- CoGeOS in P4/nmm: PBEsol+SOC density of states within about 0.2 eV of the Fermi level 0.475 states/eV per atom
- Cu2As2O7 in C2/m, +1.6% uniaxial strain along [001]: LDA (remark: doubtful: the run may have ended in a false, metastable or unconverged electronic or spin state) net moment 0.00 μB/atom
- cubic LaAu4Sn in #216: PET-OMat-S (machine-learned potential) shear modulus (Hill average) 5.24 GPa, Young's modulus (Hill average) 15.43 GPa, elastic constant C11 95.64 GPa, elastic constant C12 93.06 GPa, elastic constant C44 11.98 GPa, Poisson's ratio (Hill average) 0.473
- orthorhombic Rh2Sn3Pb in #42: PET-OMat-S (machine-learned potential) shear modulus (Hill average) 39.88 GPa, Young's modulus (Hill average) 105.4 GPa, Poisson's ratio (Hill average) 0.322, longitudinal speed of sound in a polycrystal 3.857 km/s, transverse speed of sound in a polycrystal 1.978 km/s, elastic Debye temperature 239.5 K
- triclinic C18H12CuS12 in #2, biaxial ε_∥ = +0.75%, (010) plane: HSE06+D3(BJ) density of states within about 0.4 eV of the Fermi level 0.109 states/eV per atom, energy relative to the unstrained cell 0.153 meV/atom, mean in-plane stress, positive in tension 0.249 GPa
- C7H8Te in P21, on the lattice of C7H8Se: rVV10 hole mass (harmonic mean over directions) 1.869 m_e
- tetragonal tantalum arsenide in #109, sheared by +1.8% between the [110] and [001] axes: SOGGA energy relative to the unstrained cell 1.455 meV/atom, shear stress 1.512 GPa
- tetragonal ordered CuIn0.5Ga0.5Te2 in #121: PET-OMat-S (machine-learned potential) shear modulus (Hill average) 20.19 GPa, Young's modulus (Hill average) 52.74 GPa, elastic constant C11 62.92 GPa, elastic constant C12 37.03 GPa, elastic constant C13 37.26 GPa, elastic constant C33 59.63 GPa